{"formula": "rhombohedral NaYSe2", "sg": "R-3m", "xc": "PBEsol", "shear modulus (Hill average) [GPa]": 26.49, "Young's modulus (Hill average) [GPa]": 65.50, "elastic constant C11 [GPa]": 91.87, "elastic constant C12 [GPa]": 24.33, "elastic constant C13 [GPa]": 22.66}
{"formula": "cubic HfZr3C4", "sg": "Pm-3m", "xc": "PET-OMAD-S (machine-learned potential)", "shear modulus (Hill average) [GPa]": 143.1, "Young's modulus (Hill average) [GPa]": 354.5, "highest zone-centre vibration of the computed cell [cm⁻¹]": 544.6, "energy of mixing from ZrC and HfC in the Fm-3m structure [meV/atom]": 3.132, "Poisson's ratio (Hill average)": 0.238, "longitudinal speed of sound in a polycrystal [km/s]": 7.113}